Computed values

With r2SCAN, we obtain for La3AuAl3Ge2 (P-62m) an electronic density of states at the Fermi level N(E_F) of 0.48 per eV per atom. Calculations on NaMn3I8 (R-3m) with r²SCAN+U+rVV10 yield an electronic density of states at the Fermi level N(E_F) of 0.70 per eV per atom. Calculations on Sc6Ge2SiS3 (C2/m) with r2SCAN yield an electronic density of states at the Fermi level N(E_F) of 0.22 per eV per atom. With r²SCAN+U, we obtain for SrNiO3 (Pm-3m) an electronic density of states at the Fermi level N(E_F) of 0.48 per eV per atom. Calculations on La8As3PTe4 (R-3m) with r²SCAN+rVV10 yield an electronic density of states at the Fermi level N(E_F) of 0.43 per eV per atom. Calculations on Sr2Ga3Sn (Fmmm) with r2SCAN yield an electronic density of states at the Fermi level N(E_F) of 0.23 per eV per atom. Calculations on Sr2PdPt4As3 (P-4m2) with r2SCAN yield an electronic density of states at the Fermi level N(E_F) of 0.46 per eV per atom. With r2SCAN, we obtain for Sr3NbO6 (P2_1/c) an electronic density of states at the Fermi level N(E_F) of 0.31 per eV per atom. With r2SCAN, we obtain for BaCoNiP2 (I-4m2) an electronic density of states at the Fermi level N(E_F) of 0.63 per eV per atom. With r2SCAN, we obtain for Zr2RhPd5 (Pbam) an electronic density of states at the Fermi level N(E_F) of 0.35 per eV per atom. Calculations on Sr10Nb5O14N5 (C2/m) with r2SCAN yield an electronic density of states at the Fermi level N(E_F) of 0.057 per eV per atom. Calculations on Hf2Fe2Co5 (Fmmm) with r2SCAN yield an electronic density of states at the Fermi level N(E_F) of 0.67 per eV per atom. Calculations on Ti3Co (I-42m) with r2SCAN yield an electronic density of states at the Fermi level N(E_F) of 1.04 per eV per atom. With r2SCAN, we obtain for Ca2Ir2Ge2C (C2/m) an electronic density of states at the Fermi level N(E_F) of 0.42 per eV per atom. Calculations on CaIrGa (Imma) with r2SCAN yield an electronic density of states at the Fermi level N(E_F) of 0.43 per eV per atom. With r2SCAN, we obtain for ordered Au3In1.5Al0.5 (P2_1/m) an electronic density of states at the Fermi level N(E_F) of 0.33 per eV per atom. Calculations on CsRb3Na8 (P3m1) with r2SCAN yield an electronic density of states at the Fermi level N(E_F) of 0.56 per eV per atom. With r2SCAN, we obtain for TiIr4Zn3 (I4/mmm) an electronic density of states at the Fermi level N(E_F) of 0.33 per eV per atom. Calculations on Y2Ni3RuAs4 (P-4m2) with r2SCAN yield an electronic density of states at the Fermi level N(E_F) of 0.24 per eV per atom. With r²SCAN+rVV10, we obtain for Ti2PdBi (P-3m1) an electronic density of states at the Fermi level N(E_F) of 0.62 per eV per atom. With r2SCAN, we obtain for tetragonal YbC2 an electronic density of states at the Fermi level N(E_F) of 1.06 per eV per atom. Calculations on Mg3Rh4Sn4 (Immm) with r2SCAN yield an electronic density of states at the Fermi level N(E_F) of 0.50 per eV per atom. With r2SCAN, we obtain for Rb3Na2MgF9 (P-3m1) an electronic density of states at the Fermi level N(E_F) of 0.91 per eV per atom. With r2SCAN, we obtain for Zr5Pb3P (P6_3/mcm) an electronic density of states at the Fermi level N(E_F) of 0.48 per eV per atom.